1. palladium adatom on aluminum (111): r2SCAN+rVV10 shortest interatomic distance to Al at the top of the lowest hopping barrier 2.34 Å, adatom height at the transition state of the easiest hop, relative to the clean surface's outermost atom 1.57 Å, adatom spin moment magnitude (Hirshfeld) at the lowest-barrier hopping saddle point 0.00 μB